Simulation summary

1. 4H-SiC, vanadium at the Si position neighboring P at the Si position, 4H polytype, charge 0, spin 1, on the quasi-cubic site of Si and the quasi-cubic site of Si, about C1 symmetry, nucleus: V with 4 C at 2.01 to 2.06 Å, part of the defect and with the most spin: hybrid DFT (HSE06) net spin on the atom (in its Voronoi cell) 1.874 electrons, net s spin on the atom (in its PAW sphere) 0.016 electrons, net p spin on the atom (in its PAW sphere) 0.007 electrons, net d spin on the atom (in its PAW sphere) 1.807 electrons
2. m-HfO2, Zr at the Hf position neighboring Nb at the Hf position, charge 0, spin 1/2, about C1 symmetry, nucleus: Hf with 7 O at 2.05 to 2.24 Å, 3.39 Å from the atom with the most spin: r2SCAN on HSE06 geometries net spin on the atom (in its Voronoi cell) 0.007 electrons